At the DFT (PBEsol) level, a neutral V_P center (site 3 of 4) in InGa3Al2P6 (Pmm2, No. 25) (24-site supercell) shows an average outward displacement of the defect's nearest neighbors of -0.203 angstrom and a greatest distance moved by any host atom of 0.353 angstrom.
At the DFT (PBEsol) level, a neutral V_Mg center in MgCdZn2O4 (Pm, No. 6) (32-site supercell) shows an average outward displacement of the defect's nearest neighbors of 0.440 angstrom and a greatest distance moved by any host atom of 0.964 angstrom.
At the DFT (PBE) level, a neutral Ag vacancy in YAgF4 (R-3m) (24-atom cell) shows an average outward displacement of the defect's nearest neighbors of 0.200 angstrom and a greatest distance moved by any host atom of 0.354 angstrom.
At the DFT (PBEsol) level, a neutral V_Li center in layered LiTiO2 (28-site supercell) shows an average outward displacement of the defect's nearest neighbors of 0.084 angstrom and a greatest distance moved by any host atom of 0.086 angstrom.
According to DFT (PBEsol), a neutral V_Ni center in awaruite (Ni3Fe) (32-site supercell) has an average outward displacement of the defect's nearest neighbors of -0.029 angstrom and a greatest distance moved by any host atom of 0.064 angstrom.
At the DFT (PBEsol) level, a neutral V_O center (site 1 of 2) in iridium oxide (Cmmm, No. 65) (biaxially strained by +1% in the (110) plane, cell of 24 atoms) shows an average outward displacement of the defect's nearest neighbors of -0.076 angstrom and a greatest distance moved by any host atom of 0.086 angstrom.
According to DFT (PBE), a neutral V_Se center in rock-salt tin selenide (Fm-3m, No. 225) (32-site supercell) has an average outward displacement of the defect's nearest neighbors of -0.193 angstrom and a greatest distance moved by any host atom of 0.509 angstrom.
At the DFT (PBE) level, a neutral In-on-Ga antisite (site 1 of 2) in In3Ga2P3Sb2 (Cm) (30-atom cell) shows an average outward displacement of the defect's nearest neighbors of 0.130 angstrom and a greatest distance moved by any host atom of 0.137 angstrom.